First-principles data

At the PET-MAD-S 1.6 (machine-learned potential) level, ordered Ga0.4Al0.6P0.2As0.8 (R3m) shows a volume per atom of 22.4 Å³/atom.

At the HSE12s level, ordered Mg0.2Cd0.8Se(010) (Cm) (film 4.3 angstroms in thickness) shows an ionization energy of 6.51 eV.

According to DFT-PBEsol, ordered Sn0.5Si0.25Ge0.25O2 (C2) has a formation enthalpy of -1.82 eV/atom.

At the mBEEF level, SnPbTi2O6 (I4mm) (remark: doubtful: it relaxed to a cell whose proportions differ from the given one's by over 8%) shows a volume per atom of 14.0 Å³/atom.